Computed values

With WC, we obtain for orthorhombic Mo₂Ag₃Co₃ (Amm2) a mean density of states in a window of roughly ±0.2 eV centred on E_F of 1.062 states/eV per atom, a near-E_F spin polarization of -0.42 % and a maximum site-projected spin moment of 0.566 μB.

Calculations on rhombohedral CoSnBi (R3̄m) with HSE06+D3(BJ) yield a mean density of states in a window of roughly ±0.2 eV centred on E_F of 0.449 states/eV per atom.